Simulation summary

Formula	Case	Functional	Remark	Result
glassy Al3O3N	reaction Al-O + H2 → Al-H + H-O of one molecule with one Al-O bond, for one 1.74 Å bond between the attacked Al (bound to 3 O, 1 N) and the leaving O (bound to 3 Al, at 117° and 126° to the bond), selected for a low-energy transition state	transition-state theory on r2SCAN+rVV10	not checked against measurements; a learned potential made the glass; the search is unsure in glasses with a metal; the attacked bond doesn't fully break; no tunnelling or back reaction	log10 of the rate constant in s⁻¹ (once the molecule is beside the bond, 400 °C) 7.4; log10 of the rate per bond in s⁻¹ (in equilibrium with the gas at 1 bar, 400 °C) -3.8; log10 of the rate constant in s⁻¹ (once the molecule is beside the bond, 900 °C) 9.5; log10 of the rate per bond in s⁻¹ (in equilibrium with the gas at 1 bar, 900 °C) 0.5
inward F diffusion at Rh(100)	1.7 F atoms/nm² coverage, out of the favoured surface site into the favoured site 2.15 to 4.3 Å below the surface	rev-vdW-DF2 + harmonic transition-state theory	not checked against measurements; the saddle leads to a state with a displaced host atom	log10 of the rate constant in s⁻¹ (200 °C) -45.9; log10 of the rate constant in s⁻¹ (300 °C) -35.8; log10 of the rate constant in s⁻¹ (400 °C) -28.7
outward hopping of atomic fluorine at Si-terminated tetragonal MoSi2(112)	9.7 F/nm² adlayer (8/cell), weakest-bound atom, 2.15–4.3 Å deep → subsurface ≤ 2.15 Å deep, most stable site of each range, rest on the surface	r2SCAN+rVV10 + harmonic transition-state theory on rescaled rev-vdW-DF2 geometries and vibrations	not checked against measurements; a whole plane shifted sideways, so it may depend on the slab's size; a lower route may have been missed	log10 of the rate constant in s⁻¹ (200 °C) 6.7; log10 of the rate constant in s⁻¹ (300 °C) 7.8; log10 of the rate constant in s⁻¹ (400 °C) 8.6
hydrogenated amorphous silicon-carbon alloy (a-SiC:H) with 42 at.% H (model composition Si40C44H60)	reaction Si-Si + H2S → Si-SH + H-Si of one molecule with one Si-Si bond, one typical site, d(Si–Si) = 2.47 Å, attacked Si bound to 3 C + 1 Si, leaving Si to 3 C + 1 Si, ∠(attacked–leaving–neighbor) = 101°, 110°, 119°	transition-state theory on r2SCAN+rVV10	not checked against measurements; the glass is a bond-switching model; may be several orders of magnitude too high; no tunnelling or back reaction	log10 of the rate constant in s⁻¹ (once the molecule is beside the bond, 25 °C) 4.6; log10 of the rate per bond in s⁻¹ (in equilibrium with the gas at 1 bar, 25 °C) -40.8
glassy Hf2Si2O5N2	reaction Hf-O + NH3 → Hf-NH2 + H-O of one molecule with one Hf-O bond, for cleavage of one 2.02 Å bond selected for a low transition-state energy, where the attacked Hf has 6 O neighbors and the departing O has 2 Hf neighbors, with an Hf–O–Hf angle of 104°	transition-state theory on r2SCAN+rVV10	not checked against measurements; a learned potential made the glass; other bonds change too; may be several orders of magnitude too high; the search is unsure in glasses with a metal; includes the molecule's move from another atom, where it may react more easily; rough, as the saddle's unstable mode wasn't resolved; no tunnelling or back reaction	log10 of the rate constant in s⁻¹ (once the molecule is beside the bond, 25 °C) 8.5
outward H diffusion at Ru(10-11)	at 10.6 H nm⁻² (7 in the cell), for the most weakly bound atom with the others left on the surface: lowest-energy site down to 2.15 Å → lowest-energy surface site, tunneling ignored	r2SCAN+rVV10 + harmonic transition-state theory on rescaled rev-vdW-DF2 geometries and vibrations	not checked against measurements; the saddle leads to a state with another adatom moved	log10 of the rate constant in s⁻¹ (200 °C) 9.9; log10 of the rate constant in s⁻¹ (300 °C) 10.5; log10 of the rate constant in s⁻¹ (400 °C) 10.9
N diffusion toward the bulk at the Si/Ti-terminated (131) face of TiSi2 in the C54 phase	axes chosen so that a < b < c, 1.4 nitrogen atoms per square nanometre, from its most stable site on the surface to its most stable site down to 2.15 Å below	rev-vdW-DF2 + harmonic transition-state theory	not checked against measurements	log10 of the rate constant in s⁻¹ (200 °C) -1.1; log10 of the rate constant in s⁻¹ (300 °C) 1.4; log10 of the rate constant in s⁻¹ (400 °C) 3.1
in-diffusion of F at Ni-terminated δ-Ni2Si(100)	axes b < a < c, the most weakly bound atom of an adsorbed layer of 5.7 F atoms/nm² (3 per cell), with the others left on the surface, from its most stable site on the surface to that up to 2.15 Å deep	RPBE + harmonic transition-state theory on rescaled rev-vdW-DF2 geometries and vibrations	not checked against measurements; the saddle leads to a state with another adatom moved	log10 of the rate constant in s⁻¹ (200 °C) -22.9; log10 of the rate constant in s⁻¹ (300 °C) -16.7; log10 of the rate constant in s⁻¹ (400 °C) -12.4